B2GP-PLYP-D3(BJ)//ωB97X-D3(BJ) gives gaseous AlMeF2 (name: difluoro(methyl)aluminium) (remark: not checked against measurements) an adiabatic electron affinity of 0.36 eV and an anion vertical detachment energy of 1.33 eV.

CCSD(T)//ωB97X-D3(BJ) predicts that gaseous CrMe (name: methylchromium) (remark: not checked against measurements; spin-contaminated) has an adiabatic electron affinity of 0.58 eV and an anion vertical detachment energy of 0.58 eV.

B2GP-PLYP-D3(BJ)//ωB97X-D3(BJ) predicts that gaseous FeCpEt(CO) (name: carbonyl(cyclopentadienyl)(ethyl)iron) (remark: not checked against measurements; the double hybrid and the other functionals disagree; a ground state's spin is unsure; spin-contaminated) has an adiabatic electron affinity (the anion is rearranged) of 0.09 eV.

B2GP-PLYP-D3(BJ)//ωB97X-D3(BJ) gives gaseous CF3COOH (name: trifluoroacetic acid) (remark: the ion is at best metastable) an adiabatic electron affinity of -0.05 eV.

PBE0-D3(BJ)//ωB97X-D3(BJ) gives gaseous acnac (name: the neutral radical of the 4-methylamino-3-penten-2-onato ligand) (remark: this method's mean absolute error is over its lab check's limit) an adiabatic electron affinity of 2.21 eV.

PBE0-D3(BJ)//ωB97X-D3(BJ) gives gaseous B(NMe2)2 (name: bis(dimethylamido)boron) (remark: not checked against measurements; the ion is at best metastable) an adiabatic electron affinity of -0.23 eV and an anion vertical detachment energy of 0.08 eV.

ωB97M-V//ωB97X-D3(BJ) gives gaseous Si(NsBu2) (name: (di-sec-butylamido)silicon) (remark: not checked against measurements; a ground state's spin is unsure) an adiabatic electron affinity of 0.14 eV and an anion vertical detachment energy of 0.25 eV.

CCSD(T)//ωB97X-D3(BJ) gives gaseous TaI (name: tantalum monoiodide) (remark: not checked against measurements; includes a large, rough spin-orbit shift; a ground state's spin is unsure) an adiabatic electron affinity of 1.90 eV.

ωB97M-V//ωB97X-D3(BJ) gives gaseous CF3CCHF (remark: not checked against measurements) an adiabatic electron affinity of 2.73 eV.

ωB97M-V//ωB97X-D3(BJ) predicts that gaseous RuOF3 (name: trifluorooxoruthenium) (remark: not checked against measurements; a ground state's spin is unsure) has an adiabatic electron affinity of 3.70 eV and an anion vertical detachment energy of 4.09 eV.

CCSD(T)//ωB97X-D3(BJ) gives gaseous Ru(OH)3 (name: trihydroxoruthenium) (remark: not checked against measurements; a ground state's spin is unsure) an adiabatic electron affinity of 1.55 eV and an anion vertical detachment energy of 1.61 eV.

ωB97M-V//ωB97X-D3(BJ) gives gaseous AlMe2(NiPr2) (name: (diisopropylamido)dimethylaluminium) (remark: not checked against measurements; the ion is at best metastable) an adiabatic electron affinity of -0.33 eV and an anion vertical detachment energy of 0.36 eV.

ωB97M-V//ωB97X-D3(BJ) gives gaseous SiH(NHMe2) (name: (dimethylamine)hydridosilicon) (remark: not checked against measurements) an adiabatic electron affinity (the anion is in loosely held pieces) of 0.14 eV.

r2SCAN-D4//ωB97X-D3(BJ) predicts that gaseous Nb(OEt)3 (name: triethoxoniobium) (remark: not checked against measurements; the ion is at best metastable) has an adiabatic electron affinity of 0.19 eV and an anion vertical detachment energy of 0.30 eV.

ωB97M-V//ωB97X-D3(BJ) gives gaseous SiCl(NMe3) (name: chloro(trimethylamine)silicon) (remark: not checked against measurements) an adiabatic electron affinity (the anion is in loosely held pieces) of 0.17 eV.

r2SCAN-D4//ωB97X-D3(BJ) predicts that gaseous BCl3 (name: boron trichloride) (remark: not checked against measurements) has an adiabatic electron affinity of 0.66 eV and an anion vertical detachment energy of 1.86 eV.

ωB97M-V//ωB97X-D3(BJ) predicts that gaseous SiH2(StBu) (name: (tert-butanethiolato)dihydridosilicon) (remark: not checked against measurements) has an adiabatic electron affinity of 1.78 eV.

ωB97M-V//ωB97X-D3(BJ) gives gaseous Si(OMe)3(O2CH) (name: (formato)trimethoxysilane) (remark: not checked against measurements; the ion is at best metastable) an adiabatic electron affinity of -0.37 eV and an anion vertical detachment energy of 2.01 eV.

r2SCAN-D4//ωB97X-D3(BJ) predicts that gaseous GaEt3 (name: triethylgallium (TEGa)) (remark: not checked against measurements; the ion is at best metastable) has an adiabatic electron affinity of 0.09 eV and an anion vertical detachment energy of 0.81 eV.

r2SCAN-D4//ωB97X-D3(BJ) gives gaseous AlMe2(OAc) (name: (acetato)dimethylaluminium) (remark: not checked against measurements; the ion is at best metastable) an adiabatic electron affinity of -0.13 eV and an anion vertical detachment energy of 1.24 eV.

ωB97M-V//ωB97X-D3(BJ) predicts that gaseous SiMe(CF3) (name: methyl(trifluoromethyl)silicon) has an adiabatic electron affinity of 1.26 eV.

r2SCAN-D4//ωB97X-D3(BJ) predicts that gaseous AsClBr (name: bromochloroarsenic) (remark: not checked against measurements; a ground state's spin is unsure) has an adiabatic electron affinity of 1.68 eV and an anion vertical detachment energy of 1.79 eV.

PBE0-D3(BJ)//ωB97X-D3(BJ) gives gaseous ZrCp2Me (name: bis(cyclopentadienyl)(methyl)zirconium) (remark: not checked against measurements; a ground state's spin is unsure) an adiabatic electron affinity of 0.15 eV and an anion vertical detachment energy of 0.18 eV.

B2GP-PLYP-D3(BJ)//ωB97X-D3(BJ) gives gaseous C6H5I (name: iodobenzene) (remark: not checked against measurements) an adiabatic electron affinity of 0.36 eV and an anion vertical detachment energy of 1.92 eV.